{"formula": "P substituting for Ir at the metastable form of the coincidence interface of IrAl(110) with O-terminated α-quartz SiO2(0001)", "case": "one solute per 1.27 nm² of interface, lattice-matched at 10:6 surface cells with a 0° twist, mismatch strain of 1.4% and -0.6% taken up by SiO2", "xc": "r2SCAN meta-GGA", "remark": "not checked against measurements; an idealized interface, with no sites tried inside the SiO2; the partner has distorted; the clean interface may be only metastable; the host has moments that may be an artifact", "segregation energy from a substitutional site in bulk IrAl (negative if bound) (most stable site) [eV]": -5.69}
{"formula": "the reaction CH3CH2CH2CH* → CH3CH2CH2C* + H* on Ru/Si-terminated CsCl-type RuSi(110)", "xc": "optB88-vdW//rev-vdW-DF2", "remark": "the same calculation in rev-vdW-DF2 missed its lab check", "activation barrier from the adsorbed reactant [eV]": 0.20}